compound, symmetry, case, theory, remark, result
CsTlO2, R-3m, (0001)-plane biaxial strain: -2.25%, SevenNet-0 (machine-learned potential), -, atomic volume 19 Å³ per atom
BaS2O6, R3, -, rVV10, -, cell length a 6.219 Å; density 2.795 g/cm3; mean nearest-neighbour distance 1.618 Å; average nearest-neighbor distance around S (CN = 3) 1.481 Å
Mn8C3N, C2/m, -, r2SCAN, -, magnetization M 1.8 μB per atom
ScGaCO, P6_3mc, -, DD-PBE0, -, theoretical band gap 2.0 eV
MgCdZn2O4, I-4m2, (001)-plane biaxial strain: +2%, MACE-MPA-0 (machine-learned potential), -, atomic volume 11 Å³ per atom
W3Te4, P63/m, +1.5% uniaxial strain along [1-100], PBEsol, -, DOS within ~0.4 eV of EF 0.583 states/eV per atom; strain energy 1.475 meV atom⁻¹; σ_uniaxial (tensile > 0) 1.321 GPa
BaCaAg2Zn2, P-3m1, -, r2SCAN, -, DOS within ~0.2 eV of EF 0.604 states/eV per atom
GaAl2N3, I-4m2, under uniaxial strain of -1.5% in the [001] direction, PBEsol, -, strain energy 1.247 meV atom⁻¹; σ_uniaxial (tensile > 0) -2.377 GPa
Be2LiGaSe4, I-42m, -, MACE-MPA-0+D3(BJ) (machine-learned potential), without LO-TO splitting, highest optical phonon frequency at Γ 506 cm^-1
Z-phase TaCrN, P4/nmm, (100)-plane biaxial strain: +0.5%, rev-vdW-DF2, -, atomic volume 11 Å³ per atom
LiAlSn2O6, R3, -, rigid-ion Morse (force field), -, second-order elastic constant C44 96.38 GPa; ν (Hill average) 0.246; longitudinal acoustic velocity (polycrystalline average) 7.199 km/s; transverse acoustic velocity vT in polycrystalline form 4.179 km/s; θD^el 628.7 K
Mo3Co, Pm-3n, in the Mo3Al lattice, PBEsol, -, lowest zone-centre optic mode frequency (negative when imaginary) 99.53 cm^-1
TiIr2Al, Fm-3m, -, PBEsol, -, density 13.51 g/cm3; mean nearest-neighbour distance 2.637 Å; cell length a 6.089 Å; average distance from the Ir site to its 8 nearest neighbors 2.637 Å
IrRu3, P63/mmc, -, WC, -, atomic volume 14 Å³ per atom
InPO2, R-3m, -, LDA, -, DOS within ~0.2 eV of EF 0.182 states/eV per atom; Fermi velocity averaged over the Fermi surface 9.012 10⁵ m/s
Ba2In2O5, P2_1/c, -, LMBJ, doubtful, reciprocal of the direction-averaged inverse hole effective mass 5.138 m_e